DFT results

Formula & Space group & System & Theory & Formation energy [eV/atom] \\
\hline
NaTaWO$_6$ & Imma, no. 74 & - & DFT-r2SCAN & -2.6 \\
YMnTl & P-62m & - & DFT-r2SCAN & -0.3 \\
CuZn$_2$GaSe$_4$ & Pmn2$_1$, no. 31 & - & r2SCANh & -0.8 \\
B2 Dy1 Rh3 & No. 191 & - & DFT-PBE & -0.7 \\
Zr$_2$Mn$_2$BeSn & Cmcm, no. 63 & - & DFT-r2SCAN & -0.3 \\
K$_3$AlH$_6$ (potassium hexahydridoaluminate) & Fm-3m, no. 225 & - & DFT-HSE06 & -0.2 \\
PbThO$_3$ & P2$_1$/m, no. 11 & - & DFT-r2SCAN & -2.9 \\
KCr$_2$F$_6$ & I-4m2, no. 119 & - & r2SCAN+U & -3.0 \\
Zr$_5$Sn$_4$ & P6$_3$/mcm, no. 193 & - & DFT-r2SCAN & -0.7 \\
Pt$_6$Al$_3$Si & Pmn2$_1$, no. 31 & spin polarization neglected & DFT-PBE & -0.8 \\
TaMoSe4 & Pm & - & r2SCAN+rVV10 & -0.9 \\
BaGeP2 & I-42d & no spin & DFT-PBE & -0.6 \\
TlLu2AsSe2 & R-3m & - & r2SCAN+rVV10 & -1.6 \\
K$_4$CaMo$_2$S$_6$ & C2, no. 5 & - & DFT-r2SCAN & -1.3 \\
Li$_{13}$Ni$_2$N$_5$ & P-3m1, no. 164 & - & DFT-r2SCAN & -0.4 \\
Ba$_2$YGaTe$_5$ & Ima2, no. 46 & - & DFT-r2SCAN & -1.5 \\